1. a-InGaZnO4 model prepared by cooling at 270 K/ps, Zn atom (bonded to 4 O at 1.90 to 2.04 Å), undefected host, quenched structure no. 5: LAK on r2SCAN geometries (remark: such values missed their lab check; a learned potential made the glass) ⁶⁷Zn quadrupole coupling C_Q (eQV_zz/h) 17.6 MHz
2. amorphous SiO2 with 4.1 OH per nm², reaction O-H* + Ru(EtCp)(dmpd) → O-Ru(EtCp)* + Hdmpd (Ru(EtCp)(dmpd) = (2,4-dimethylpentadienyl)(ethylcyclopentadienyl)ruthenium) at a full inhibitor layer of bis(dimethylamino)dimethylsilane (bound by SiMe2(NMe2)2 + H* → SiC4H12N* + C2H7N; 2.1 per nm²), less one molecule per cell,, 1.45 nm² cell, gas at 10 Pa: transition-state theory on optB88-vdW//r2SCAN+rVV10 (remark: not checked against measurements; one patch of a glass that a learned potential made; the reference layer relaxed to a lower form; the slab has a lower form; with estimated vibrations) E_a,des of the gaseous product at 250 °C (Arrhenius) 1.12 eV, log10(k_des/s⁻¹) of the gaseous product at 250 °C 8.8